## Cl-terminated Si(100)-(2×1) (one Cl per dimer atom), C atom (in C4H11O3P; bonded to 2 H and 2 C; C-C 1.52 to 1.53 Å) of reacted BuPO3H2 (bonded to the surface, from which Cl came loose), θ = 0.42 nm⁻²
r²SCAN ΔSCF on r²SCAN+rVV10 geometries results
remark: its lab check passed, but had no case like this; other products may be lower
C 1s core ionization energy (relative to the vacuum level of the surface with no adsorbate, calibrated using one experimental peak): 290.35 eV

## the reaction AlH(N(CH3)2)* → AlH* + N(CH3)2* on Al-terminated Ni2Al3(10-11)
rev-vdW-DF2 results
remark: this method missed its lab check
activation barrier relative to the adsorbed reactant: 0.67 eV

## amorphous Ga-Zn-O with Ga:Zn = 1:2, Zn atom (bonded to 4 O; 3.95 Å from the defect) at an O vacancy with one H 3.9 Å away (charge -1; as H on metal; the missing O was bonded to 1 Ga and 3 Zn; the metals nearest to the vacant site are Zn at 1.5 Å, Zn at 1.6 Å, Zn at 1.8 Å, Zn at 2.0 Å and Zn at 3.3 Å)
r2SCAN meta-GGA results
remark: not checked against measurements; a learned potential made the glass; metals trap two of the electrons, and in HSE06 such forms are almost never as stable as charge +1; without the cell's charged background, about 0.2 eV higher per unit of positive charge; with the core hole its sign may differ
initial-state ΔBE(Zn 1s) vs. the Zn mean in the defect-free film: -0.01 eV
Zn 1s binding energy shift without final-state effects, relative to the same atom in the absence of the defect: 0.16 eV

## iridium interstitial in amorphous ZnSnO3, charge state q = +3, lowest-energy site per supercell, averaged over supercells
r2SCAN meta-GGA results
remark: this method missed its lab check; a learned potential made the glass
shortest Ir–X distance (X = any atom): 1.94 Å

## an extra Sn atom in organosilicate glass (SiCOH) with one methyl group to each Si, charge +1, Fermi level at mid-gap, mean over cells' lowest sites
r²SCAN+rVV10 on r²SCAN geometries results
remark: not checked against measurements; the glass is a bond-switching model
dissolution energy relative to bulk Sn: 2.63 eV
solution energy (atomic Sn reference): -0.76 eV

## BiSbTe3 (P2/m), Er on Bi's site, an ordered alloy
HSE06 hybrid DFT results
remark: this method missed its lab check
stable dopant charge state q (the only one): 0.00 e

## (0001) surface of β-Si3N4 bearing 6.0 NH2 and 6.0 NH per square nanometer, band of the N-H stretch of weakly hydrogen-bonded NH2 bonded to Si (one mode per cell) at the reacting site before the step N-HfCl2(NH2)* + NH3 → N-HfCl(NH2)2* + HCl (earlier: HfCl4 binds at N-H and loses Cl as HCl, then NH3 replaces the grafted group's Cl with NH2, releasing HCl), simulation cell of 1.5 nm²
rev-vdW-DF2 results
remark: such values missed their lab check in r2SCAN+rVV10
harmonic frequency ω: 3240 cm^-1

## amorphous In-Zn-O with In:Zn = 1:5, O atom (bonded to 4 Zn; 3.07 Å from the defect) at interstitial H (charge -1; as a hydroxyl; nearest metals Zn at 2.4 Å, Zn at 2.4 Å, Zn at 2.4 Å, Zn at 2.6 Å and Zn at 2.7 Å)
LAK on r²SCAN geometries results
remark: such values missed their lab check; a learned potential made the glass; metals trap two of the electrons, and in HSE06 such forms are almost never as stable as charge +1; includes a lasting rearrangement of the glass
¹⁷O quadrupolar coupling constant C_Q: 1.28 MHz

## near-interface oxygen vacancy in a-Y2O3/a-SiO2, d = 1.3 Å into a-Y2O3 from interface 1, 4 Y nearest neighbors, EF − EV(a-Y2O3) = 0, O2-molecule chemical potential
HSE06 hybrid DFT results
remark: one site in one model; not checked against measurements
formation energy for a defect charge of +1: 2.47 eV
formation energy for a defect charge of 0: 6.66 eV

## bixbyite diindium trioxide (Ia-3), point defect Tc_In, charge +2, spin 1, on the In site with 6 O at a mean 2.19 Å, about C2 symmetry, nucleus: O with 1 Tc at 1.92 Å and 3 In at 2.31 to 2.36 Å, 1.92 Å from the atom with the most spin, mean of 2 alike
DD-PBE0 on HSE06 geometries results
¹⁷O isotropic hyperfine coupling constant: -3.94 MHz
electron–nuclear dipolar coupling constant T for ¹⁷O (A∥ = A_iso + 2T): 4.06 MHz
electric quadrupole interaction constant eQV_zz/h of O-17: 3.20 MHz
N↑ − N↓ in the atom's Voronoi cell: 0.090 electrons

## Ta diffusion in fcc Rh (bulk)
RPBE results
remark: the same calculation in r2SCAN missed its lab check
Q (formation + migration): 3.45 eV

## clean Cu(111), C atom (bonded to O and 3 C; one of 4 alike) of intact adsorbed Hf(OtBu)4, θ = 0.67 nm⁻²
r²SCAN on r²SCAN+rVV10 geometries results
remark: a charge-transfer final state, so the main line may lie higher
Bader charge of C with the core hole (hole charge included): -0.50 e
number of electrons gained by the adsorbate on core-hole formation from Bader analysis, which overestimates the charge transfer: 0.43

## Al0.25Ga0.75N with Si3N4 films on its polar faces, N atom (bonded to 2 Al at 1.88 to 1.97 Å, 1 Si at 1.93 Å and 1 Ga at 2.12 Å; 3.3 Å from the defect's centre; 0.4 Å into the Al0.25Ga0.75N from the interface at the N face (000-1) of Al0.25Ga0.75N) at an N vacancy (charge +1; 3.3 Å into the Al0.25Ga0.75N from the interface at the N face (000-1) of Al0.25Ga0.75N) in a stack
HSE06 ΔSCF results
remark: atoms' shifts narrowly missed their lab check; one small model of the interface
N 1s XPS chemical shift relative to the average binding energy inside defect-free Al0.25Ga0.75N: 1.04 eV

## Si–Cl bond scission via acid hydrolysis with H3O⁺(aq) in the post-halogen-etch silicon model cluster Si(SiH3)3–Cl, 6 additional explicit water molecules, 1 M etchant, direct pathway without adduct formation
ωB97M-V/C-PCM//B3LYP-D4 results
remark: this method missed its lab check; probably too high, as the hydronium must stay beside the bond
Δ‡G at 25 °C (greatest increase from the reactants or any preceding local minimum): 60.5 kJ/mol
log10(k_Eyring/s⁻¹) per bond at 25 °C with 1 mol/L etchant: 2.2

## W (Im-3m), adsorbed atomic Cl on the (110) surface, unreconstructed, with the step along [1-11], on the vicinal (5 4 -1) surface with terraces 11.6 Å wide, one Cl per 8.2 Å of step, with Cl at the step, bonded to 2 W of the terrace and 1 W of the step's foot
DFT (PBEsol) results
height relative to the unrelaxed step edge: -0.35 Å
lateral distance from the unrelaxed step edge (positive towards the lower terrace): 3.23 Å
minimum Cl-W distance: 2.44 Å

## substitutional Sc at the Al site 2.2 Å below the Al/Ir-terminated IrAl(110) surface
RPBE on rescaled rev-vdW-DF2 geometries results
remark: the same calculation in rev-vdW-DF2 missed its lab check on pure metals
formation energy of substitutional Sc on the Al site (referenced to the elemental solids): 0.05 eV
ΔE_seg (this site minus the equivalent site at 4.4 Å depth): -0.01 eV